First-principles data

r2SCAN ΔSCF on r2SCAN+rVV10 geometries gives an N atom (bonded to 2 C and Ta, and to Si of the surface; one of 2 alike) of intact adsorbed Ta(NtBu)(NEt2)3 on clean β-Si3N4(0001) surface (coverage 0.67 per nm²) (remark: its lab check passed, but had no case like this; the surface is metastable, as it has a lower form) a core-level N 1s binding energy (from the vacuum level of the adsorbate-free surface, calibrated to one measured line) of 404.82 eV, a core-level N 1s binding-energy shift (relative to the substrate's own line) of 2.19 eV, an initial-state part of the N 1s shift (relative to the substrate's own line) of 2.29 eV and a final-state (screening) part of the N 1s shift (relative to the substrate's own line) of -0.10 eV.